Calculations on the gas-phase dissociative ionization e⁻ + Fe(C4H6)(CO)2 → Fe(CO)2 + 1,3-C4H6⁺ + 2 e⁻ (ligand: butadiene) with ωB97M-V//ωB97X-D3(BJ) (remark: not checked against measurements; a ground state's spin is unsure) yield a thermochemical onset at 0 K of 10.70 eV.